PBEsol gives Si: the Si(001) surface with 1 B, 2 P and 1 H added, structure 163b91 a ΔE vs. initial structure of -0.30 eV.